DFT results

TiCu$_2$ (Fd-3m) by r²SCAN -> lattice constant a 6.867 Å
Ta4C2SiGe (P-6m2), neutral Ge-on-Si antisite, 32-atom cell, from the pure elements by GGA-PBEsol -> defect formation energy 0.17 eV
Sn$_3$Ge$_7$Si$_2$ (C2), neutral germanium vacancy (V$_{\mathrm{Ge}}$) (site 4 of 6), 36-atom supercell, referenced to the pure elements by r²SCAN -> defect formation energy 1.16 eV
Sc3Cu (Pnma), (010) surface, 4.3 Å film by r²SCAN -> calculated band gap 0.00 eV
GaIn$_5$P$_3$Sb$_3$ (Pmm2) by TM -> calculated band gap 0.00 eV
Ir$_2$NiGa (Fm-3m), manganese atom occupying an iridium lattice site (Mn$_{\mathrm{Ir}}$), 1 out of 16 by r²SCAN -> lattice constant a 5.957 Å, mean distance from the doped site to its 8 nearest neighbours 2.555 Å, change in volume per atom 0.019 %
Sr$_2$CuNi$_3$Sb$_4$ (C222) by GGA-PBEsol -> density of states within about 0.4 eV of the Fermi level 0.490 states/eV per atom
BaAlSnH(11-20) slab (P3m1), 4.6-Å-thick slab by r²SCAN -> surface energy 0.75 J/m²
In$_4$GaAsSb$_4$ (Imm2), neutral antimony vacancy (V$_{\mathrm{Sb}}$) (site 2 of 4), 30-atom supercell, referenced to the pure elements by LDA (remark: doubtful: it includes the strain energy of another functional's geometry) -> defect formation energy 2.70 eV
Y$_3$TiGa$_{12}$ (P4/mmm), neutral antisite titanium on the yttrium sublattice (Ti$_{\mathrm{Y}}$) (site 1 of 2), calculated in a cell of 32 atoms by r²SCAN -> density of states within about 0.4 eV of the Fermi level 0.401 states/eV per atom
CaMg$_6$Cu$_6$ (C2/m), manganese atom occupying a copper lattice site (Mn$_{\mathrm{Cu}}$) (site 2 of 2), 1 out of 12 by r²SCAN -> lattice constant a 10.60 Å, lattice constant b 9.209 Å, lattice constant c 5.196 Å, mean distance from the doped site to its 10 nearest neighbours 2.745 Å, change in volume per atom 1.663 %
Cr2Pd5Pt (I4/mmm) by r2SCAN-L (remark: not the ground state; doubtful: it includes the strain energy of another functional's geometry) -> energy of mixing from CrPt3 and CrPd3 in the Pm-3m structure -8.291 meV/atom
YB (Cmcm) by OFR2 -> density of states within about 0.2 eV of the Fermi level 0.661 states/eV per atom, mean Fermi velocity 4.246 10⁵ m/s
Ti$_2$MoCu(110) slab (Fm-3m), 6.5-Å-thick slab by rev-vdW-DF2 -> calculated band gap 0.00 eV
NiAuSn$_8$Sb$_{10}$ (Cmmm) by HSE -> calculated band gap 0.00 eV
ZnCr$_2$SnO$_6$ (R3), fluorine atom occupying an oxygen lattice site (F$_{\mathrm{O}}$) (site 2 of 2), 1 out of 24 by N12 -> net spin moment of the cell 24.93 μB, largest spin moment on one atom 3.062 μB